bond-breaking step MoOF4* → MoF4* + oxygen adatom on molybdenum (110) with a preadsorbed C2H5 density of 3.6 nm⁻², in-plane cell area 1.12 nm²
functional: r2SCAN+rVV10//rev-vdW-DF2
remark: the same calculation in rev-vdW-DF2 missed its lab check on clean surfaces' barriers; the layer rearranges into a higher form than its reference, and a lower one may exist; it may split as it lands
activation energy from the adsorbed reactant: 0.11 eV

platinum (No. 225), substitutional Hf (Pt site) at the 1/2⟨110⟩ dislocation of 60° character, dislocation with b = 1/2⟨110⟩ lying along ⟨110⟩ in the (111) slip plane, defect–image distance 8.3 Å along the line
functional: RPBE on PBEsol geometries
remark: the same calculation in r2SCAN missed its lab check in other metals
segregation energy to the dislocation, sign chosen so that positive means attraction: 0.20 eV

IGZO (No. 10), Ga vacancy defect neighboring Hf at the In position, cations ordered, In site, first shell of 6 O with mean distance 2.19 Å, m_tot = 3 μB at q = +3 and 2 μB at q = +2
functional: HISS
remark: the same atoms are lower as another defect; the spin is unsure; an unsure charge correction
configuration coordinate displacement ΔQ for the +3/+2 transition: 3.84 amu^½ Å
maximum displacement of any atom between the q = +3 and q = +2 geometries: 0.28 Å

amorphous Ga2O3, O atom (neighbours Ga at 1.81 Å (which has 4 O), Ga at 1.83 Å (4 O), Ga at 1.90 Å (3 O); 3.01 Å from the defect) at an O vacancy with one H 2.6 Å away (charge -1; as H on metal; the missing O was bonded to 4 Ga; the metals nearest to the vacant site are Ga at 1.5 Å, Ga at 1.8 Å, Ga at 2.3 Å, Ga at 2.3 Å and Ga at 3.3 Å)
functional: r2SCAN
remark: such values missed their lab check; a learned potential made the glass; metals trap two of the electrons
C_Q(¹⁷O): 5.73 MHz
electric-field-gradient (EFG) asymmetry η: 0.19

ZnSnO3 (amorphous), reaction Zn-O + H2 → Zn-H + H-O of one molecule with one Zn-O bond, one site chosen for a low-lying TS, bond length 2.07 Å, attacked Zn neighbors: 4 O, leaving O neighbors: 3 Zn + 1 Sn, angles to the bond: 97°, 111°, 125°
functional: r2SCAN on r2SCAN+rVV10 geometries
remark: barely checked against measurements; a learned potential made the glass; other bonds change too; probably about 0.2 eV too low, to judge by coupled cluster on molecules; the search is unsure in glasses with a metal; reducing the cations instead may be far more favourable
energy barrier relative to the most stable pre-reaction complex at the bond: 0.34 eV

a-In–Ga–Zn–O with cation ratio In:Ga:Zn = 1:2:1, O atom (neighbours Ga at 1.89 Å (which has 4 O), Ga at 1.93 Å (4 O), Zn at 2.04 Å (4 O), Zn at 2.12 Å (4 O); 2.56 Å from the defect) at an O vacancy holding one H (charge +1; as H on metal; the missing O was bonded to 2 Ga and 1 Zn; nearest metals Ga at 1.7 Å, Zn at 2.2 Å, Ga at 2.9 Å, Ga at 3.0 Å and Zn at 3.3 Å)
functional: r2SCAN
remark: such values missed their lab check; a learned potential made the glass; includes a lasting rearrangement of the glass; the sign means little, as η is near 1
C_Q(¹⁷O): 3.19 MHz
electric-field-gradient (EFG) asymmetry η: 0.91

HCl-modified (3.6 nm⁻²) reconstructed a-Al2O3 surface with OH, recoil ejection of Cl from the surface, kick along the outward normal to the Cl atom, which has no covalent bonds to the surface and is outermost, 1.11 nm² cell at 0 K, one trajectory after a recoil of 6.957 eV
functional: r2SCAN molecular dynamics
remark: a learned potential made the glass
restoring force on the chlorine atom at t = 8.68 fs: 1.12 eV/Å
restoring force on the chlorine atom at t = 17.68 fs: 1.35 eV/Å
restoring force on the chlorine atom at t = 26.68 fs: 1.30 eV/Å
restoring force on the chlorine atom at t = 35.68 fs: 1.21 eV/Å
restoring force on the chlorine atom at t = 46.18 fs: 1.15 eV/Å
restoring force on the chlorine atom at t = 56.68 fs: 1.00 eV/Å

a-In–Ga–Zn–O with cation ratio In:Ga:Zn = 1:1:2, Zn atom (bonded to 4 O; 3.44 Å from the defect) at an O vacancy (charge 0; the missing O was bonded to 2 Ga and 1 Zn; nearest metals Zn at 1.5 Å, Ga at 1.8 Å, Ga at 2.1 Å, Zn at 3.1 Å and Zn at 3.3 Å)
functional: LAK on r2SCAN geometries
remark: such values missed their lab check; a learned potential made the glass; includes a lasting rearrangement of the glass
zinc-67 quadrupolar coupling C_Q: -11.4 MHz

β-Si3N4(0001) with 6.0 NH2 and 6.0 NH per nm², C atom (in a molecule with no bond to the surface; bonded to 3 H and C; one of 6 alike) of intact adsorbed Mo(NtBu)2(NMe2)2, coverage 0.67 per nm²
functional: r2SCAN on r2SCAN+rVV10 geometries
ground-state QTAIM charge of C: 0.02 e
C Bader charge (core-hole state, incl. hole charge): -1.08 e
core-hole-induced increase in the adsorbate's Bader electron count (overestimates CT): 0.05
peak-to-peak variation of the initial-state carbon 1s shift among like atoms: 0.08 eV

rhombohedral LAO, interstitial Co atom
functional: HSE06
minimum Co–O interatomic distance in charge state +3: 1.78 Å
minimum Co–O interatomic distance in charge state +2: 1.81 Å
minimum Co–O interatomic distance in charge state +1: 1.91 Å
minimum Co–O interatomic distance in charge state 0: 2.04 Å

the reaction WH2Cp2* → WH2(cyclo[CCHCHCHCH])(Cp)* + H* on W(110)
functional: optB88-vdW//rev-vdW-DF2
remark: the same calculation in rev-vdW-DF2 missed its lab check; an adsorbate's ring lies on the surface, and has nearly left its metal; it probably has a faster way to split
activation energy from the adsorbed reactant: 0.79 eV

short-circuited VN(001)/PbTiO3(001)/VN(001) heterostructure with PbTiO3 in the tetragonal P4mm phase, 16 cation planes thick, ending in TiO2 below and PbO above, rock-salt VN strained to fit the film, abrupt single-domain model, polarized toward the top interface, planes counted from the interface that the polarization points away from
functional: r2SCAN+rVV10
remark: not checked against measurements; the electrode is strained by up to 5.3%
out-of-plane polar displacement of cations relative to anions in cation layer 7: 0.34 Å
out-of-plane polar displacement of cations relative to anions in cation layer 8: 0.47 Å
out-of-plane polar displacement of cations relative to anions in cation layer 9: 0.34 Å
out-of-plane polar displacement of cations relative to anions in cation layer 10: 0.46 Å
out-of-plane polar displacement of cations relative to anions in cation layer 11: 0.33 Å
out-of-plane polar displacement of cations relative to anions in cation layer 12: 0.45 Å

surface reaction W(CH3)6* → W(CH3)5* + CH3* over Si-terminated tetragonal WSi2(112) pre-covered by 4.8 I atoms per square nanometre, in-plane cell area 1.24 nm²
functional: RPBE//rev-vdW-DF2
remark: the barrier may be too high, as the path starts above the reactants' lowest state; the surface itself rearranges; the layer rearranges into a higher form than its reference, and a lower one may exist; the path may rise further; only an estimate, as no saddle converged; the reactant is unbound in this method, so this means little
activation energy from the adsorbed reactant: 2.02 eV

surface decomposition of CH3O* to HCHO* + H* on the Al termination of Ni2Al3(10-11)
functional: harmonic transition-state theory on RPBE//rev-vdW-DF2
remark: the saddle is mainly another motion than the bond's breaking
200 °C forward rate constant, log10(k/s⁻¹): -2.6
300 °C forward rate constant, log10(k/s⁻¹): 0.1
400 °C forward rate constant, log10(k/s⁻¹): 2.1
log10 of the reverse reaction rate per site in s⁻¹ at unit coverages and 300 °C: 1.4

the transition state of the gas-phase oxidative addition Rh(acac)(CO) + HF → RhH(acac)F(CO), singlet path; acac: acetylacetonate
functional: ωB97X-D3(BJ)
r_F–H (breaking bond): 1.37 Å
Mayer bond order of the breaking F–H bond: 0.32
forming Rh–F bond length: 2.03 Å
forming-bond Rh-F Mayer BO: 0.47
forming Rh–H bond length: 1.55 Å
forming-bond Rh-H Mayer BO: 0.69

amorphous In-Ga-Zn oxide (In:Ga:Zn = 5:1:3), metal with a share of the trapped electrons at an O vacancy holding one H (charge -1; with two electrons trapped on metals)
functional: LAK on r2SCAN geometries
remark: such values missed their lab check; a learned potential made the glass; most sites may ionize in a larger cell; most sites are probably less stable than at charge +1
magnitude of the ⁷¹Ga quadrupole coupling constant C_Q, averaged over 4 sites where the metal is Ga: 16.4 MHz
lowest absolute value of e²qQ/h (C_Q) for ⁷¹Ga among 4 such sites occupied by gallium: 14.1 MHz
⁷¹Ga QCC magnitude (C_Q), max. of 4 sites where the metal is Ga: 19.2 MHz
site-to-site variation (1σ) in the magnitude of the ⁷¹Ga nuclear quadrupole coupling constant C_Q among 4 gallium sites: 2.2 MHz

gaseous SnCl3(SMe), name: trichloro(methanethiolato)tin
functional: G0W0@ωB97X-D3(BJ)//ωB97X-D3(BJ)
remark: not checked against measurements
ionisation energy of occupied level 8, counted from the highest, degenerate levels grouped: 14.1 eV
ionisation energy of occupied level 9, counted from the highest, degenerate levels grouped: 15.8 eV
ionisation energy of occupied level 10, counted from the highest, degenerate levels grouped: 17.1 eV
ionisation energy of occupied level 11, counted from the highest, degenerate levels grouped: 21.2 eV
ionisation energy of occupied level 12, counted from the highest, degenerate levels grouped: 24.9 eV
ionisation energy of occupied level 13, counted from the highest, degenerate levels grouped: 25.0 eV

YAG (YAG), Rh at the Al position, Wyckoff 16a site with 6 O neighbours, mean distance 1.92 Å, under the most favourable growth conditions, Δμ_Rh = -0.43 eV and Δμ_Al = -6.49 eV relative to the elemental phases
functional: r2SCAN with HSE06 band edges
remark: a lower state may be missing; the defect may not keep this charge in a larger cell; an unsure finite-size correction; not checked against measurements
formation energy at the VBM for charge state +4: -2.35 eV

a-In–Ga–Zn–O with cation ratio In:Ga:Zn = 4:2:3, In atom (bonded to 5 O; 3.64 Å from the defect) at an O vacancy holding two H (charge 0; as two H on metals; the missing O was bonded to 1 In, 1 Ga and 2 Zn; nearest metals Ga at 1.6 Å, Zn at 1.9 Å, In at 2.5 Å, Zn at 2.7 Å and Zn at 3.4 Å)
functional: r2SCAN
remark: such values missed their lab check, which had only other elements; a learned potential made the glass
¹¹⁵In quadrupolar coupling constant C_Q: 230 MHz
electric-field-gradient (EFG) asymmetry η: 0.42

indium gallium oxide (amorphous, 1 In per 5 Ga), O atom (bonded to 3 Ga; 3.21 Å from the defect) at an O vacancy with two H 4.2 and 7.2 Å away (charge +2; as one H on metal and a hydroxyl; the missing O was bonded to 3 Ga; the metals nearest to the vacant site are Ga at 1.9 Å, Ga at 2.2 Å, Ga at 2.3 Å, Ga at 3.0 Å and Ga at 3.0 Å)
functional: r2SCAN
remark: not checked against measurements; a learned potential made the glass; without the cell's charged background, about 0.2 eV higher per unit of positive charge; with the core hole its sign may differ
initial-state oxygen 1s core-electron binding energy minus its mean value in the film without defects: 0.01 eV
defect-induced initial-state shift in the O 1s binding energy of the same atom: 0.03 eV

As2Se3 (amorphous), one N2 molecule, at the migration bottleneck of one glass model, centred 2.17 Å from the nearest atom before gas insertion, tightest contact 2.96 Å from guest N to host As
functional: r2SCAN+rVV10
remark: not checked against measurements; a learned potential made the glass; one of the path's saddles is unconfirmed, so the barrier may be too low; a lower path may be missing; the top is approximate, as no saddle converged
ETS − E_gas for permeation (TS: highest point of the easiest path through the glass, gas: free-gas reference state): 0.95 eV
diffusion activation energy ED (maximum along the most favourable pathway through the glass, measured from the most stable site): 1.01 eV
ZPE correction to the activation energy of permeation: 0.03 eV

boron nitride (No. 216), interstitial H atom neighboring C at the B position, q = +1, S = 1/2, approximately C_3v symmetry
functional: HSE06
spin population summed over all B atoms: 0.11 electrons
spin population summed over all C atoms: 0.46 electrons
spin population summed over all H atoms: 0.11 electrons
spin population summed over all N atoms: 0.32 electrons

3C-silicon carbide (No. 216), Y at the Si position, q = +1, S = 2/2, without phonon–carrier scattering, n_def = 1×10²⁰ cm⁻³
functional: HSE06 (partly with r2SCAN force constants) + T-matrix and Boltzmann transport
remark: the same calculation in r2SCAN missed its lab check on dopants that give free carriers; leaves out scattering by the defect's spin or reorientation; may not be converged in the phonon mesh; from a small supercell, whose images affect the defect strongly
lattice thermal conductivity at 300 K with defect scattering from the mass difference only: 246 W/(m·K)

indium gallium oxide (amorphous, 1 In per 1 Ga), O atom (bonded to 3 In and 1 Ga; 2.79 Å from the defect) at interstitial H (charge -1; as a hydroxyl; nearest metals Ga at 2.4 Å, In at 2.5 Å, In at 2.6 Å, Ga at 3.1 Å and In at 3.2 Å)
functional: r2SCAN
remark: not checked against measurements; a learned potential made the glass; metals trap two of the electrons, and in HSE06 such forms are almost never as stable as charge +1; includes a lasting rearrangement of the glass; without the cell's charged background, about 0.2 eV higher per unit of positive charge; with the core hole its sign may differ
initial-state oxygen 1s core-electron binding energy minus its mean value in the film without defects: 0.38 eV
defect-induced initial-state shift in the O 1s binding energy of the same atom: -0.25 eV